Relaxed structures from a DFT study of these cases:
- an O vacancy with added N near the interface of amorphous HfO2 on amorphous SiO2
- an O vacancy near the interface of amorphous HfO2 on amorphous SiO2

They can include metastable forms and reference structures, such as a clean host or a free molecule. Learned potentials proposed many of the starting structures, and made any amorphous part.

A periodic cell (Hf40NO149Si35, net moment 1 μB), relaxed in r2SCAN:
225
Lattice="11 0 0 0 11 0 0 0 24.3671" pbc="T T T"
O 7.04 3.693 0.082
Si 7.992 2.374 0.212
Hf 8.037 7.368 0.191
Hf 3.341 10.816 0.213
O 1.238 3.312 0.545
O 0.911 8.773 0.744
Hf 4.344 7.639 0.858
O 7.006 1.282 0.963
O 9.314 2.773 1.107
Hf 10.574 4.603 1.154
O 6.249 8.054 1.24
O 1.677 0.398 1.291
O 8.703 5.806 1.476
O 8.992 8.704 1.476
Hf 7.235 10.099 1.515
Hf 10.861 10.539 1.522
O 4.04 0.958 1.838
O 3.516 9.362 1.816
O 8.963 0.143 2.03
Hf 2.358 2.228 2.03
O 0.643 5.868 2.248
O 3.412 6.759 2.401
O 4.149 3.438 2.522
Hf 5.664 1.998 2.718
O 7.346 3.087 2.987
O 5.809 10.851 2.963
O 0.04 1.189 3.061
Hf 1.56 7.665 3.124
O 0.18 9.223 3.08
Hf 9.185 1.897 3.166
O 9.778 4.134 3.235
Hf 7.897 5.044 3.244
O 1.377 3.403 3.331
O 7.485 9.207 3.388
Hf 9.3 8.414 3.483
Hf 3.7 10.496 3.473
Hf 4.031 5.213 3.64
O 5.979 5.618 3.607
O 2.538 1.069 3.86
Hf 0.38 4.961 4.295
O 8.356 6.758 4.328
O 10.899 7.119 4.338
O 8.149 0.635 4.432
O 2.774 8.767 4.353
O 2.159 5.986 4.513
O 5.413 1.747 4.671
Hf 6.594 10.204 4.909
Hf 1.077 1.898 4.995
O 9.961 2.343 5.188
O 3.954 3.977 5.29
O 4.589 10.297 5.256
O 9.324 9.186 5.431
O 7.604 4.519 5.457
O 4.39 6.427 5.459
O 6.082 8.292 5.539
Hf 6.476 6.334 5.736
O 1.306 3.838 5.757
O 0.256 0.24 6.049
O 10.194 5.276 5.993
Hf 4.014 8.477 6.119
Hf 9.177 0.375 6.154
Hf 9.862 7.28 6.16
Hf 4.473 2.306 6.335
O 2.514 1.693 6.52
Hf 2.747 5.223 6.496
Hf 9.028 3.658 6.571
O 7.25 10.703 6.746
O 8.092 6.897 7.002
O 8.253 1.903 7.085
O 0.417 7.994 7.151
O 2.558 9.629 7.198
O 3.214 7.021 7.494
Hf 0.594 10.015 7.65
O 4.813 0.636 7.716
O 5.849 2.954 7.701
O 3.379 3.798 7.83
O 5.835 6.033 7.797
O 1.223 5.474 7.949
O 10.954 3.006 7.995
O 4.901 9 7.976
O 9.699 10.663 8.153
Hf 6.767 1.052 8.27
Hf 1.853 2.337 8.361
O 8.74 4.312 8.482
O 1.587 0.35 8.798
Hf 7.713 6.124 8.828
Hf 1.644 7.325 8.792
Hf 3.539 10.473 8.832
Hf 10.79 4.634 9.211
Hf 4.804 7.408 9.188
O 9.728 6.481 9.285
Hf 4.864 3.86 9.36
N 3.629 1.758 9.463
O 0.405 8.823 9.524
O 8.354 1.686 9.584
O 6.954 10.489 9.59
O 6.871 7.652 9.743
O 3.064 8.5 9.674
O 3.743 5.742 9.893
O 6.64 4.799 10.059
Hf 9.236 10.976 10.11
O 1.428 3.511 10.21
O 5.986 2.292 10.263
O 1.023 6.188 10.46
Hf 7.878 3.272 10.635
O 8.98 9.049 10.814
O 9.885 3.76 10.89
Hf 10.419 7.626 10.905
O 10.708 0.863 10.964
O 4.041 10.596 11.048
Hf 6.976 9.215 11.089
O 5.043 8.207 11.18
O 3.984 3.701 11.341
Hf 4.283 1.695 11.49
Hf 2.556 5.1 11.508
Hf 0.294 2.549 11.74
O 9.088 6.485 12.006
Si 4.198 9.303 12.025
O 7.809 10.991 11.977
O 2.336 1.657 12.286
O 7.89 2.583 12.463
O 0.468 7.842 12.562
Si 7.236 1.181 12.946
O 5.625 1.352 12.879
O 1.038 4.267 12.906
O 7.363 8.122 13.007
O 2.978 8.895 12.96
O 3.376 6.032 13.053
O 5.464 9.695 13.059
Si 8.509 6.995 13.395
O 0.251 1.927 13.661
Si 1.747 1.362 13.8
Si 0.171 7.524 14.105
Si 6.218 8.654 14.078
O 1.695 10.81 14.138
O 9.614 4.125 14.245
O 7.738 5.896 14.288
O 9.576 7.787 14.332
Si 0.225 4.463 14.355
Si 4.278 6.105 14.378
O 5.304 7.384 14.362
Si 2.328 9.374 14.376
O 7.673 0.851 14.475
O 5.05 4.683 14.571
O 0.456 6.034 14.602
O 2.75 2.093 14.824
O 1.155 8.46 14.97
Si 8.419 4.72 15.181
O 7.03 9.4 15.249
O 3.506 9.428 15.486
O 7.198 3.784 15.728
Si 7.715 10.842 15.709
O 0.675 3.793 15.753
O 3.479 6.349 15.78
Si 5.584 3.934 15.921
O 4.902 2.483 16.175
Si 3.364 2.007 16.321
O 9.217 10.823 16.34
O 9.18 5.343 16.462
O 6.801 0.328 16.945
O 3.113 0.541 16.924
O 0.299 1.405 16.861
Si 3.41 9.972 17.014
Si 0.872 2.929 17.092
O 5.078 4.829 17.196
Si 4.239 6.228 17.214
O 2.481 2.943 17.309
O 5.37 7.367 17.421
Si 10.021 0.629 17.505
O 4.799 9.853 17.749
O 2.41 9.066 17.903
Si 8.97 5.701 18.015
Si 6.215 10.429 18.139
O 7.678 6.591 18.2
O 9.147 1.792 18.265
O 0.145 3.469 18.445
O 3.155 6.503 18.384
O 7.088 9.097 18.463
O 10.244 6.525 18.55
Si 6.504 7.583 18.558
O 10.444 10.599 18.683
O 8.71 4.34 18.842
Si 2.635 7.914 19.037
Si 9.69 3.093 19.089
O 6.047 0.335 19.441
O 1.246 7.654 19.758
Si 10.714 7.238 19.915
O 5.957 7.22 20.043
O 3.675 8.433 20.184
Si 9.914 10.2 20.168
O 9.88 8.589 20.257
O 8.434 10.771 20.444
Si 7.042 0.54 20.676
O 9.704 2.855 20.707
O 7.229 2.124 20.824
O 10.538 6.185 21.137
Si 4.757 7.6 21.069
O 10.885 10.872 21.277
O 3.982 6.297 21.641
Si 8.385 2.87 21.665
O 7.848 4.346 22.038
O 6.326 10.97 21.994
O 5.428 8.502 22.259
O 0.981 1.886 22.623
Si 0.403 0.354 22.723
O 2.603 4.146 22.724
O 5.223 4.245 22.65
Si 10.651 6.596 22.703
O 0.992 7.56 22.739
Si 3.896 5.17 22.826
Si 6.162 9.748 23.007
O 1.707 10.315 23.047
O 8.553 2.049 23.072
Si 6.702 4.646 23.164
O 9.394 7.456 23.166
Si 1.987 2.844 23.485
O 6.764 6.176 23.596
O 10.751 5.327 23.709
Si 1.59 8.716 23.658
O 3.203 8.649 23.826
O 7.52 9.368 23.803
O 10.446 0.064 23.962
O 3.144 1.863 24.068
O 3.93 5.956 24.229
O 5.283 10.305 24.268

A periodic cell (Hf40NO149Si35, charge -1), relaxed in r2SCAN:
225
Lattice="11 0 0 0 11 0 0 0 24.3671" pbc="T T T"
O 7.012 3.7 0.068
Si 7.956 2.377 0.206
Hf 8.055 7.353 0.205
Hf 3.346 10.811 0.186
O 1.255 3.24 0.557
O 0.852 8.73 0.666
O 6.972 1.279 0.94
Hf 4.348 7.635 0.87
O 9.286 2.791 1.077
Hf 10.566 4.594 1.147
O 1.654 0.297 1.202
O 6.265 8.03 1.247
Hf 10.814 10.476 1.438
O 8.724 5.791 1.477
O 9.015 8.716 1.463
Hf 7.225 10.101 1.511
O 3.494 9.319 1.826
O 3.953 0.95 1.866
O 8.953 0.154 2
Hf 2.171 2.086 2.116
O 0.661 5.823 2.25
O 3.43 6.734 2.405
O 4.137 3.417 2.557
Hf 5.626 2.001 2.727
O 0.104 1.295 2.807
O 5.803 10.85 2.937
O 7.36 3.044 2.985
O 0.201 9.213 3.039
Hf 9.222 1.898 3.136
Hf 1.595 7.648 3.14
O 9.803 4.107 3.226
Hf 7.909 5.008 3.281
O 1.423 3.374 3.443
O 7.51 9.214 3.379
Hf 9.325 8.4 3.481
Hf 3.689 10.458 3.479
O 5.995 5.578 3.618
Hf 4.037 5.173 3.655
O 2.461 0.965 3.93
Hf 0.4 4.953 4.306
O 8.376 6.751 4.307
O 10.924 7.116 4.335
O 8.208 0.62 4.415
O 2.775 8.742 4.373
O 2.175 5.979 4.513
O 5.4 1.731 4.68
Hf 6.62 10.207 4.898
Hf 1.145 1.936 5.138
O 10.035 2.313 5.168
O 4.619 10.255 5.22
O 3.96 3.971 5.318
O 9.376 9.174 5.41
O 7.665 4.508 5.451
O 4.414 6.428 5.47
O 6.127 8.287 5.53
Hf 6.505 6.336 5.741
O 1.317 3.882 5.818
O 10.213 5.285 5.986
O 0.303 0.221 6.06
Hf 9.229 0.348 6.139
Hf 4.054 8.468 6.143
Hf 9.907 7.286 6.175
Hf 4.497 2.299 6.385
Hf 2.763 5.234 6.529
O 2.541 1.714 6.61
Hf 9.097 3.637 6.597
O 7.337 10.652 6.723
O 8.279 1.887 7.041
O 8.131 6.901 7
O 0.458 8.001 7.172
O 2.618 9.672 7.181
O 3.224 7.034 7.511
O 4.925 0.563 7.565
O 5.879 2.938 7.731
Hf 0.659 10.018 7.676
O 5.86 6.073 7.778
O 3.401 3.836 7.858
O 10.959 3.03 8.006
O 1.231 5.494 7.987
O 4.946 8.982 7.977
Hf 6.799 1.022 8.222
O 9.749 10.671 8.158
Hf 1.939 2.33 8.538
O 8.735 4.318 8.468
O 1.639 0.325 8.841
Hf 7.708 6.122 8.827
Hf 1.675 7.327 8.845
Hf 3.625 10.552 8.797
Hf 10.787 4.635 9.222
Hf 4.811 7.409 9.204
O 9.715 6.483 9.308
Hf 4.841 3.786 9.387
N 3.64 1.818 9.499
O 0.414 8.818 9.547
O 8.364 1.694 9.563
O 6.982 10.483 9.566
O 3.093 8.541 9.665
O 6.882 7.651 9.765
O 3.706 5.772 9.915
O 6.629 4.802 10.051
Hf 9.247 10.994 10.098
O 6.005 2.29 10.322
O 1.388 3.557 10.277
O 1.014 6.212 10.5
Hf 7.838 3.263 10.637
O 8.983 9.076 10.835
O 9.851 3.783 10.906
Hf 10.408 7.632 10.915
O 10.701 0.897 10.973
O 4.069 10.606 11.025
Hf 6.977 9.235 11.088
O 5.047 8.211 11.2
O 3.978 3.736 11.404
Hf 4.2 1.709 11.483
Hf 2.551 5.119 11.531
Hf 0.237 2.587 11.783
O 7.769 0.009 11.981
O 9.077 6.503 12.034
Si 4.188 9.321 12.011
O 2.277 1.659 12.324
O 7.875 2.593 12.48
O 0.444 7.854 12.588
Si 7.179 1.202 12.942
O 5.576 1.368 12.887
O 2.944 8.948 12.938
O 1.021 4.279 12.952
O 7.344 8.141 13.023
O 3.342 6.074 13.089
O 5.431 9.708 13.077
Si 8.49 7.016 13.414
O 0.198 1.949 13.707
Si 1.688 1.366 13.828
Si 0.148 7.532 14.127
Si 6.192 8.672 14.085
O 1.614 10.813 14.168
O 9.593 4.13 14.27
O 7.716 5.912 14.303
Si 0.202 4.473 14.387
Si 4.256 6.127 14.4
O 5.289 7.399 14.392
O 9.553 7.805 14.362
Si 2.295 9.391 14.363
O 7.624 0.869 14.478
O 5.023 4.699 14.588
O 0.417 6.044 14.643
O 2.702 2.076 14.861
O 1.154 8.451 14.983
Si 8.391 4.729 15.188
O 7.002 9.416 15.263
O 3.481 9.459 15.467
O 7.172 3.79 15.734
Si 7.694 10.859 15.702
O 0.65 3.81 15.793
O 3.467 6.361 15.811
Si 5.558 3.934 15.924
O 4.882 2.479 16.172
Si 3.347 2.002 16.339
O 9.21 10.841 16.305
O 9.144 5.351 16.475
O 0.299 1.401 16.873
O 6.818 0.331 16.976
O 3.116 0.543 16.968
Si 3.407 9.97 17.004
Si 0.865 2.926 17.113
O 5.054 4.811 17.214
Si 4.231 6.219 17.237
O 2.473 2.943 17.332
O 5.379 7.34 17.443
Si 10.006 0.624 17.487
O 4.813 9.826 17.702
O 2.417 9.06 17.901
Si 8.964 5.691 18.031
Si 6.209 10.412 18.142
O 9.139 1.784 18.259
O 7.683 6.584 18.263
O 3.152 6.5 18.411
O 0.142 3.45 18.475
O 10.25 6.508 18.547
O 7.08 9.084 18.483
Si 6.497 7.57 18.588
O 10.402 10.568 18.65
O 8.707 4.326 18.85
Si 2.628 7.918 19.046
Si 9.681 3.074 19.098
O 6.008 0.298 19.455
O 1.231 7.669 19.753
Si 10.704 7.231 19.913
O 5.934 7.21 20.065
Si 9.891 10.187 20.146
O 3.663 8.441 20.194
O 9.857 8.576 20.249
O 8.413 10.758 20.44
Si 7.015 0.518 20.682
O 9.68 2.825 20.711
O 7.201 2.104 20.813
O 10.527 6.172 21.128
Si 4.732 7.594 21.086
O 10.885 10.875 21.22
O 3.941 6.296 21.645
Si 8.355 2.85 21.661
O 7.832 4.333 22.019
O 6.311 10.952 22.008
O 5.413 8.491 22.271
O 0.959 1.874 22.61
O 5.215 4.261 22.626
Si 0.402 0.334 22.678
O 2.599 4.125 22.748
Si 10.671 6.574 22.698
O 1.023 7.523 22.69
Si 3.878 5.165 22.832
Si 6.164 9.725 23.022
O 1.698 10.285 22.987
O 8.51 2.033 23.065
Si 6.694 4.655 23.149
O 9.423 7.435 23.183
Si 2.001 2.793 23.485
O 6.782 6.184 23.573
Si 1.589 8.697 23.615
O 10.779 5.3 23.694
O 3.199 8.646 23.823
O 7.532 9.346 23.793
O 10.415 0.028 23.888
O 3.173 1.765 23.928
O 3.934 5.958 24.227
O 5.302 10.261 24.304

A periodic cell (Hf40NO149Si35, charge +3), relaxed in r2SCAN:
225
Lattice="11 0 0 0 11 0 0 0 24.3671" pbc="T T T"
O 7.025 3.662 0.103
Si 7.989 2.353 0.202
Hf 8.04 7.343 0.159
Hf 3.35 10.755 0.208
O 1.213 3.257 0.592
O 0.945 8.633 0.81
Hf 4.374 7.57 0.869
O 7.019 1.249 0.984
O 9.304 2.767 1.117
Hf 10.578 4.58 1.134
O 1.681 0.282 1.329
O 6.271 8.027 1.282
O 8.73 5.789 1.483
O 9.015 8.685 1.472
Hf 7.234 10.055 1.497
Hf 10.846 10.462 1.496
O 3.505 9.283 1.834
O 4.017 0.907 1.865
O 8.985 0.114 2.049
Hf 2.304 2.128 2.044
O 0.68 5.797 2.299
O 3.421 6.693 2.432
O 4.153 3.374 2.543
Hf 5.665 1.946 2.701
O 0.088 1.243 3.02
O 7.346 3.055 2.999
Hf 1.536 7.632 3.04
O 5.787 10.795 2.955
Hf 9.194 1.881 3.131
O 0.176 9.2 3.11
Hf 7.915 4.993 3.196
O 9.8 4.113 3.251
O 7.508 9.211 3.407
O 1.462 3.364 3.467
Hf 9.295 8.389 3.467
Hf 3.694 10.434 3.455
Hf 4.032 5.125 3.616
O 5.986 5.573 3.6
O 2.529 0.979 3.887
Hf 0.4 4.901 4.332
O 8.326 6.734 4.343
O 10.892 7.062 4.328
O 8.128 0.633 4.417
O 2.773 8.676 4.367
O 2.183 5.884 4.594
O 5.426 1.663 4.679
Hf 6.559 10.217 4.886
Hf 1.082 1.82 4.975
O 9.954 2.326 5.2
O 3.992 3.918 5.335
O 4.546 10.268 5.288
O 7.61 4.498 5.454
O 4.444 6.355 5.492
O 6.054 8.265 5.483
O 9.335 9.158 5.46
Hf 6.523 6.29 5.633
O 1.354 3.706 5.967
O 10.217 5.24 6.027
Hf 4.034 8.402 6.025
O 0.215 0.208 6.06
Hf 9.134 0.373 6.111
Hf 9.831 7.238 6.127
Hf 4.484 2.223 6.334
Hf 2.83 5.208 6.486
O 2.512 1.583 6.551
Hf 9.016 3.639 6.604
O 7.183 10.748 6.73
O 8.041 6.858 7.002
O 8.303 1.874 7.159
O 0.402 7.939 7.15
O 2.479 9.716 7.313
O 3.195 7.047 7.449
O 5.915 2.973 7.625
Hf 0.503 9.929 7.611
O 4.787 0.711 7.926
O 3.462 3.726 7.906
O 4.949 8.951 7.933
O 10.742 3.138 7.964
O 1.294 5.388 8.007
O 5.795 5.877 7.99
Hf 1.668 2.673 8.067
O 9.619 10.574 8.127
Hf 6.778 1.079 8.297
O 8.675 4.345 8.549
Hf 1.67 7.3 8.777
Hf 3.656 10.286 8.781
Hf 7.753 6.169 8.863
N 1.017 0.74 9.018
Hf 5.065 4.078 9.227
Hf 10.721 4.714 9.238
Hf 4.868 7.41 9.233
O 2.393 1.012 9.327
O 9.756 6.556 9.269
O 0.458 8.857 9.507
O 7.135 10.476 9.578
O 8.376 1.703 9.685
O 3.104 8.462 9.688
O 6.922 7.707 9.762
O 3.758 5.806 9.871
Hf 9.233 10.943 10.007
O 5.84 2.255 10.107
O 1.407 3.585 10.104
O 0.179 0.874 10.246
O 6.719 4.852 10.216
O 1.032 6.22 10.478
Hf 7.929 3.307 10.71
O 9.908 3.718 10.911
Hf 10.48 7.678 10.948
O 9.06 9.13 10.895
O 3.927 3.618 11.019
O 4.167 10.655 10.993
O 5.099 8.265 11.166
Hf 7.036 9.245 11.166
Hf 2.579 5.092 11.417
Hf 4.359 1.705 11.49
Hf 0.421 2.557 11.627
O 7.786 0.05 12.008
O 9.142 6.524 11.993
Si 4.265 9.358 12.022
O 2.404 1.644 12.23
O 7.819 2.617 12.509
O 0.506 7.929 12.578
O 1.035 4.151 12.833
O 5.58 1.438 12.917
O 3.046 8.908 12.922
Si 7.211 1.204 13.018
O 3.407 5.966 12.963
O 7.421 8.143 13.023
O 5.54 9.73 13.042
O 0.207 1.699 13.391
Si 8.555 6.992 13.408
Si 1.742 1.275 13.721
Si 0.229 7.517 14.113
Si 6.239 8.646 14.092
O 1.715 10.735 14.069
O 9.605 4.125 14.163
Si 0.211 4.436 14.301
O 7.753 5.889 14.256
Si 4.296 6.077 14.313
O 5.303 7.375 14.254
O 9.634 7.748 14.355
Si 2.399 9.332 14.373
O 7.608 0.845 14.527
O 5.069 4.659 14.487
O 0.536 5.991 14.471
O 2.66 2.063 14.765
O 1.251 8.395 14.981
Si 8.416 4.692 15.149
O 7.024 9.381 15.274
O 3.581 9.423 15.464
O 0.632 3.703 15.658
O 7.188 3.752 15.66
O 3.486 6.335 15.696
Si 7.693 10.825 15.766
Si 5.57 3.907 15.857
O 4.859 2.462 16.064
Si 3.325 1.986 16.259
O 9.205 10.803 16.345
O 9.195 5.287 16.426
O 0.281 1.37 16.842
O 3.086 0.518 16.853
O 6.782 0.306 16.993
Si 3.415 9.958 17.007
Si 0.841 2.899 17.052
O 5.061 4.809 17.116
O 2.453 2.936 17.237
Si 4.215 6.207 17.157
O 5.327 7.361 17.388
Si 10.016 0.598 17.522
O 2.401 9.026 17.847
O 4.768 9.868 17.798
Si 8.939 5.668 17.98
O 7.63 6.549 18.094
Si 6.198 10.402 18.191
O 9.144 1.761 18.278
O 3.11 6.459 18.307
O 0.114 3.471 18.386
O 10.196 6.504 18.53
Si 6.474 7.538 18.527
O 7.06 9.055 18.471
O 10.44 10.561 18.688
O 8.676 4.314 18.814
Si 2.614 7.87 18.986
Si 9.677 3.083 19.072
O 6.048 0.296 19.498
O 1.224 7.626 19.71
Si 10.696 7.206 19.888
O 5.94 7.146 20.012
O 3.66 8.362 20.14
Si 9.917 10.158 20.175
O 9.865 8.548 20.265
O 8.451 10.751 20.479
Si 7.061 0.525 20.711
O 9.713 2.869 20.697
O 7.244 2.111 20.841
Si 4.746 7.552 21.038
O 10.55 6.145 21.116
O 10.915 10.807 21.282
Si 8.402 2.867 21.664
O 3.975 6.269 21.668
O 6.355 10.975 22.049
O 7.856 4.335 22.069
O 5.426 8.486 22.215
Si 0.407 0.285 22.728
O 0.975 1.822 22.666
O 5.216 4.208 22.662
Si 10.665 6.548 22.676
O 2.594 4.098 22.767
Si 3.888 5.13 22.836
O 1.006 7.506 22.75
Si 6.158 9.71 22.993
O 8.578 2.04 23.079
O 1.704 10.242 23.11
Si 6.691 4.615 23.174
O 9.41 7.402 23.163
Si 1.972 2.798 23.514
O 6.743 6.142 23.638
O 10.769 5.287 23.704
Si 1.61 8.629 23.694
O 7.515 9.314 23.805
O 3.225 8.588 23.852
O 10.437 10.979 23.961
O 3.11 1.813 24.139
O 3.927 5.901 24.256
O 5.294 10.245 24.291

A periodic cell (Hf40NO149Si35, charge +4, net moment 1 μB), relaxed in r2SCAN:
225
Lattice="11 0 0 0 11 0 0 0 24.3671" pbc="T T T"
O 7.025 3.644 0.105
Hf 7.999 7.367 0.086
Si 8.011 2.346 0.179
Hf 3.222 10.745 0.271
O 1.148 3.303 0.61
O 0.819 8.611 0.567
Hf 4.323 7.621 0.86
O 7.057 1.217 0.965
O 9.315 2.786 1.097
Hf 10.535 4.659 1.077
Hf 10.736 10.242 1.197
O 1.464 0.301 1.335
O 6.228 8.054 1.257
O 8.674 5.802 1.41
O 9.005 8.716 1.424
Hf 7.224 10.061 1.492
O 3.906 0.888 1.913
O 3.322 9.298 1.915
O 9.116 0.148 2.071
Hf 2.19 2.121 2.069
O 0.565 5.958 2.252
O 4.259 3.393 2.398
O 3.38 6.741 2.425
Hf 5.672 1.961 2.587
O 5.764 10.781 2.938
O 7.393 3.011 2.983
O 0.186 9.213 3.007
Hf 9.241 1.915 3.124
Hf 7.849 5.002 3.106
O 0.279 1.822 3.152
O 9.778 4.163 3.237
Hf 1.627 7.738 3.155
O 1.906 3.914 3.28
O 7.506 9.205 3.355
Hf 3.907 5.079 3.49
O 5.927 5.537 3.548
Hf 9.318 8.412 3.459
Hf 3.689 10.507 3.534
O 2.498 1.054 3.962
Hf 0.333 5.096 4.206
O 8.286 6.715 4.258
O 8.161 0.618 4.436
O 10.865 7.177 4.395
O 2.785 8.799 4.474
O 5.393 1.714 4.556
O 2.132 6.107 4.608
Hf 6.6 10.209 4.859
Hf 1.013 1.759 5.138
O 9.912 2.254 5.252
O 4.01 4.005 5.272
O 7.527 4.462 5.425
O 9.205 9.16 5.433
O 4.588 10.351 5.37
O 1.337 3.778 5.467
Hf 6.477 6.305 5.536
O 4.42 6.446 5.478
O 6.077 8.305 5.53
O 10.179 5.245 5.963
Hf 4.048 8.47 6.135
O 0.219 0.164 6.152
Hf 9.131 0.358 6.174
Hf 4.487 2.334 6.178
Hf 9.786 7.28 6.178
Hf 2.831 5.296 6.43
Hf 8.97 3.654 6.482
O 2.587 1.682 6.559
O 7.136 10.777 6.745
O 7.989 6.785 6.976
O 8.349 1.886 7.221
O 0.24 8.107 7.206
O 2.435 9.382 7.423
O 5.859 2.826 7.589
O 3.33 6.964 7.559
O 3.379 3.83 7.826
O 1.22 5.545 7.751
O 0.216 2.983 7.866
Hf 0.512 10.069 7.875
O 5.794 5.763 8.017
O 4.888 9.012 8.064
O 4.602 0.75 8.312
Hf 6.838 1.03 8.311
O 9.623 10.699 8.275
Hf 1.966 2.358 8.418
O 8.901 4.277 8.446
Hf 1.624 7.359 8.646
Hf 7.775 6.037 8.824
O 1.776 0.393 8.915
Hf 3.449 10.108 9.04
Hf 10.913 4.656 9.104
Hf 4.972 4.005 9.223
O 9.808 6.49 9.189
Hf 4.867 7.314 9.235
N 4.249 1.701 9.343
O 0.488 8.861 9.604
O 7.017 10.434 9.617
O 6.925 7.561 9.75
O 8.15 1.756 9.772
O 3.066 8.285 9.807
O 5.539 1.976 9.997
O 3.886 5.681 9.955
O 6.783 4.607 10.111
Hf 9.154 0 10.249
O 1.532 3.466 10.172
O 1.096 6.128 10.308
Hf 8.193 3.395 10.813
O 10.666 0.965 10.919
O 10.094 3.865 10.883
Hf 10.467 7.555 10.901
O 9.061 9.037 10.862
Hf 7.034 9.124 11.12
O 3.982 10.556 11.144
O 3.986 3.568 11.181
O 5.095 8.224 11.173
Hf 2.612 5.077 11.507
Hf 4.201 1.619 11.661
Hf 0.409 2.542 11.799
O 9.022 6.407 11.851
O 7.8 10.966 12.014
Si 4.245 9.247 12.116
O 2.298 1.605 12.337
O 7.921 2.547 12.516
O 0.557 7.548 12.526
O 5.643 1.389 12.882
O 1.121 4.231 12.925
Si 7.253 1.148 13.013
O 3.483 5.947 13.018
O 7.388 8.054 12.991
O 3.007 8.787 12.986
O 5.516 9.658 13.105
Si 8.507 6.868 13.302
O 0.242 1.884 13.68
Si 1.706 1.263 13.887
O 1.636 10.696 14.048
Si 0.217 7.372 14.098
Si 6.279 8.589 14.12
O 9.676 4.089 14.207
O 7.736 5.747 14.15
O 9.612 7.621 14.209
Si 0.285 4.387 14.407
Si 4.343 6.027 14.392
O 5.356 7.323 14.363
Si 2.316 9.293 14.386
O 7.626 0.806 14.525
O 5.095 4.595 14.556
O 0.55 5.938 14.693
O 2.791 1.937 14.844
O 1.126 8.388 14.934
Si 8.441 4.65 15.139
O 7.123 9.331 15.256
O 3.49 9.409 15.47
O 7.242 3.698 15.692
Si 7.788 10.776 15.746
O 0.706 3.664 15.768
O 3.522 6.276 15.769
Si 5.628 3.844 15.916
O 4.965 2.378 16.133
O 9.329 10.805 16.236
Si 3.433 1.916 16.355
O 9.159 5.356 16.39
O 0.413 1.308 16.884
O 6.945 0.222 17.032
O 3.166 0.474 16.992
Si 3.456 9.901 17.025
Si 0.955 2.841 17.134
O 5.098 4.73 17.178
Si 4.247 6.124 17.23
O 2.567 2.901 17.298
Si 10.092 0.555 17.471
O 5.362 7.265 17.484
O 4.895 9.755 17.636
O 2.466 8.978 17.892
Si 8.974 5.643 17.969
O 9.233 1.718 18.241
O 7.645 6.449 18.239
Si 6.27 10.309 18.171
O 3.134 6.389 18.374
O 0.234 3.383 18.48
O 10.23 6.512 18.47
O 7.111 8.97 18.532
Si 6.503 7.465 18.618
O 10.404 10.457 18.611
O 8.784 4.256 18.761
Si 2.639 7.813 19.02
Si 9.753 3.022 19.07
O 6.03 0.204 19.471
O 1.232 7.593 19.718
Si 10.696 7.193 19.848
O 5.963 7.12 20.114
Si 9.905 10.135 20.118
O 3.671 8.335 20.178
O 9.876 8.531 20.271
O 8.447 10.726 20.483
Si 7.035 0.478 20.685
O 9.705 2.811 20.695
O 7.218 2.066 20.804
O 10.48 6.121 21.062
Si 4.742 7.531 21.091
O 10.961 10.857 21.133
Si 8.374 2.824 21.625
O 3.953 6.257 21.716
O 7.823 4.288 22.038
O 6.304 10.966 22.032
O 5.381 8.468 22.293
Si 0.399 0.323 22.594
O 0.952 1.862 22.646
Si 10.647 6.568 22.599
O 1.016 7.5 22.576
O 5.19 4.181 22.703
O 2.578 4.113 22.829
Si 3.88 5.126 22.882
Si 6.076 9.742 23.015
O 1.693 10.281 23.018
O 8.558 2.019 23.055
O 9.421 7.443 23.145
Si 6.683 4.583 23.158
Si 1.918 2.821 23.546
Si 1.586 8.639 23.517
O 10.764 5.323 23.648
O 6.759 6.122 23.586
O 3.172 8.617 23.848
O 7.453 9.362 23.817
O 10.354 10.96 23.753
O 3.006 1.811 24.226
O 3.951 5.923 24.295
O 5.186 10.272 24.304
